## AlSe$_{2}$ [No. 12]
r2SCAN+rVV10 results
principal EFG component V$_{zz}$ at the Al site: 1.09 ×10²¹ V/m²
asymmetry parameter of the electric field gradient at Al: 0.10
magnitude of C$_{Q}$(Al): 3.87 MHz
highest Al NQR frequency: 1.16 MHz

## Fr₂CeCl₆ [P3̄m1]
r2SCAN+U results
principal EFG component V$_{zz}$ at the Fr site: -0.60 ×10²¹ V/m²
asymmetry parameter of the electric field gradient at Fr: 0.00
principal EFG component V$_{zz}$ at the Ce site: 3.46 ×10²¹ V/m²
asymmetry parameter of the electric field gradient at Ce: 0.00
principal EFG component V$_{zz}$ at the Cl site: 3.95 ×10²¹ V/m²
asymmetry parameter of the electric field gradient at Cl: 0.31

## SrCu2GeS4 [I-42m]
r²SCAN results
principal EFG component V$_{zz}$ at the Sr site: 2.76 ×10²¹ V/m²
asymmetry parameter of the electric field gradient at Sr: 0.00
magnitude of C$_{Q}$(Sr): 20.3 MHz
highest Sr NQR frequency: 3.39 MHz
principal EFG component V$_{zz}$ at the Cu site: 5.31 ×10²¹ V/m²
asymmetry parameter of the electric field gradient at Cu: 0.00

## Pt$_{3}$In [No. 139]
r²SCAN results
principal EFG component V$_{zz}$ at the In site: -0.84 ×10²¹ V/m²
asymmetry parameter of the electric field gradient at In: 0.00
magnitude of C$_{Q}$(In): 15.7 MHz
highest In NQR frequency: 2.61 MHz

## CrSbSe [No. 14]
r²SCAN results
principal EFG component V$_{zz}$ at the Cr site: 0.77 ×10²¹ V/m²
asymmetry parameter of the electric field gradient at Cr: 0.50
magnitude of C$_{Q}$(Cr): 2.80 MHz
highest Cr NQR frequency: 1.46 MHz
principal EFG component V$_{zz}$ at the Sb site: 53.9 ×10²¹ V/m²
asymmetry parameter of the electric field gradient at Sb: 0.15

## MgAl3 [P63/mmc]
r²SCAN results
principal EFG component V$_{zz}$ at the Mg site: 0.24 ×10²¹ V/m²
asymmetry parameter of the electric field gradient at Mg: 0.00
magnitude of C$_{Q}$(Mg): 1.14 MHz
highest Mg NQR frequency: 0.343 MHz
principal EFG component V$_{zz}$ at the Al site: 0.17 ×10²¹ V/m²
asymmetry parameter of the electric field gradient at Al: 0.19

## SrCu$_{2}$Sn$_{2}$ [No. 139]
r²SCAN results
principal EFG component V$_{zz}$ at the Sr site: 0.48 ×10²¹ V/m²
asymmetry parameter of the electric field gradient at Sr: 0.00
magnitude of C$_{Q}$(Sr): 3.51 MHz
highest Sr NQR frequency: 0.585 MHz
principal EFG component V$_{zz}$ at the Cu site: -0.66 ×10²¹ V/m²
asymmetry parameter of the electric field gradient at Cu: 0.00

## VSiAs [No. 129]
r²SCAN results
principal EFG component V$_{zz}$ at the As site: 2.06 ×10²¹ V/m²
asymmetry parameter of the electric field gradient at As: 0.00
magnitude of C$_{Q}$(As): 15.5 MHz
highest As NQR frequency: 7.75 MHz

## Y8CoIr2 [C2/m]
r²SCAN results
principal EFG component V$_{zz}$ at the Co site: 2.92 ×10²¹ V/m²
asymmetry parameter of the electric field gradient at Co: 0.76
magnitude of C$_{Q}$(Co): 29.7 MHz
highest Co NQR frequency: 5.97 MHz

## NiRuAs6 [C2/m]
r²SCAN results
principal EFG component V$_{zz}$ at the Ni site: -2.33 ×10²¹ V/m²
asymmetry parameter of the electric field gradient at Ni: 0.44
magnitude of C$_{Q}$(Ni): 9.13 MHz
highest Ni NQR frequency: 4.71 MHz
principal EFG component V$_{zz}$ at the Ru site: -1.91 ×10²¹ V/m²
asymmetry parameter of the electric field gradient at Ru: 0.32

## Na$_{2}$CrSbTe$_{4}$ [No. 10]
r2SCAN+rVV10 results
principal EFG component V$_{zz}$ at the Cr site: 0.56 ×10²¹ V/m²
asymmetry parameter of the electric field gradient at Cr: 0.25
magnitude of C$_{Q}$(Cr): 2.02 MHz
highest Cr NQR frequency: 1.02 MHz
principal EFG component V$_{zz}$ at the Sb site: 2.64 ×10²¹ V/m²
asymmetry parameter of the electric field gradient at Sb: 0.17

## Ga$_{5}$Al$_{4}$ [No. 139]
r²SCAN results
principal EFG component V$_{zz}$ at the Al site: 0.17 ×10²¹ V/m²
asymmetry parameter of the electric field gradient at Al: 0.75
magnitude of C$_{Q}$(Al): 0.598 MHz
highest Al NQR frequency: 0.165 MHz

## Sc$_{4}$RuTe [No. 11]
r²SCAN results
principal EFG component V$_{zz}$ at the Ru site: 10.7 ×10²¹ V/m²
asymmetry parameter of the electric field gradient at Ru: 0.35
magnitude of C$_{Q}$(Ru): 119 MHz
highest Ru NQR frequency: 35.0 MHz
principal EFG component V$_{zz}$ at the Te site: 6.61 ×10²¹ V/m²
asymmetry parameter of the electric field gradient at Te: 0.63

## LaFeSi$_{2}$ [No. 2]
r²SCAN results
principal EFG component V$_{zz}$ at the La site: 2.31 ×10²¹ V/m²
asymmetry parameter of the electric field gradient at La: 0.86
magnitude of C$_{Q}$(La): 11.5 MHz
highest La NQR frequency: 2.27 MHz
principal EFG component V$_{zz}$ at the Fe site: -2.82 ×10²¹ V/m²
asymmetry parameter of the electric field gradient at Fe: 0.95

## La11Cu4Al9 [Cmmm]
r²SCAN results
principal EFG component V$_{zz}$ at the Cu site: 7.13 ×10²¹ V/m²
asymmetry parameter of the electric field gradient at Cu: 0.37
magnitude of C$_{Q}$(Cu): 37.9 MHz
highest Cu NQR frequency: 19.4 MHz

## Ca(SeH)I [No. 186]
r2SCAN+rVV10 results
principal EFG component V$_{zz}$ at the Ca site: 1.02 ×10²¹ V/m²
asymmetry parameter of the electric field gradient at Ca: 0.00
magnitude of C$_{Q}$(Ca): 1.00 MHz
highest Ca NQR frequency: 0.215 MHz
principal EFG component V$_{zz}$ at the H site: 1.78 ×10²¹ V/m²
asymmetry parameter of the electric field gradient at H: 0.00

## Cd2FePuO6 [R-3]
r2SCAN+U results
principal EFG component V$_{zz}$ at the Cd site: 16.4 ×10²¹ V/m²
asymmetry parameter of the electric field gradient at Cd: 0.00
principal EFG component V$_{zz}$ at the Fe site: 0.52 ×10²¹ V/m²
asymmetry parameter of the electric field gradient at Fe: 0.03
principal EFG component V$_{zz}$ at the O site: -4.16 ×10²¹ V/m²
asymmetry parameter of the electric field gradient at O: 0.35

## YRhAs [No. 62]
r²SCAN results
principal EFG component V$_{zz}$ at the Y site: -3.74 ×10²¹ V/m²
asymmetry parameter of the electric field gradient at Y: 0.84
principal EFG component V$_{zz}$ at the Rh site: 4.67 ×10²¹ V/m²
asymmetry parameter of the electric field gradient at Rh: 0.46
principal EFG component V$_{zz}$ at the As site: -5.52 ×10²¹ V/m²
asymmetry parameter of the electric field gradient at As: 0.87

## La$_{6}$Mg$_{5}$Sb [No. 65]
r²SCAN results
principal EFG component V$_{zz}$ at the Sb site: -3.97 ×10²¹ V/m²
asymmetry parameter of the electric field gradient at Sb: 0.92
magnitude of C$_{Q}$(Sb): 52.1 MHz
highest Sb NQR frequency: 14.0 MHz

## Sr$_{5}$Si$_{2}$P [No. 140]
r²SCAN results
principal EFG component V$_{zz}$ at the Si site: 3.62 ×10²¹ V/m²
asymmetry parameter of the electric field gradient at Si: 0.36
principal EFG component V$_{zz}$ at the P site: 1.37 ×10²¹ V/m²
asymmetry parameter of the electric field gradient at P: 0.00

## InSnVBr$_{6}$ [No. 149]
r2SCAN+U+rVV10 results
principal EFG component V$_{zz}$ at the V site: -0.39 ×10²¹ V/m²
asymmetry parameter of the electric field gradient at V: 0.01
magnitude of C$_{Q}$(V): 0.497 MHz
highest V NQR frequency: 0.106 MHz
principal EFG component V$_{zz}$ at the Br site: -22.2 ×10²¹ V/m²
asymmetry parameter of the electric field gradient at Br: 0.56

## CsKSnS3 [C2/m]
r2SCAN+rVV10 results
principal EFG component V$_{zz}$ at the Cs site: 5.34 ×10²¹ V/m²
asymmetry parameter of the electric field gradient at Cs: 0.12
magnitude of C$_{Q}$(Cs): 0.443 MHz
highest Cs NQR frequency: 0.095 MHz
principal EFG component V$_{zz}$ at the K site: -0.82 ×10²¹ V/m²
asymmetry parameter of the electric field gradient at K: 0.51

## CaPd$_{2}$Ge [No. 63]
r²SCAN results
principal EFG component V$_{zz}$ at the Ca site: 2.21 ×10²¹ V/m²
asymmetry parameter of the electric field gradient at Ca: 0.23
magnitude of C$_{Q}$(Ca): 2.18 MHz
highest Ca NQR frequency: 0.464 MHz
principal EFG component V$_{zz}$ at the Pd site: -4.10 ×10²¹ V/m²
asymmetry parameter of the electric field gradient at Pd: 0.06

## Ca$_{4}$PNSe [No. 63]
r²SCAN results
principal EFG component V$_{zz}$ at the Se site: -5.16 ×10²¹ V/m²
asymmetry parameter of the electric field gradient at Se: 0.23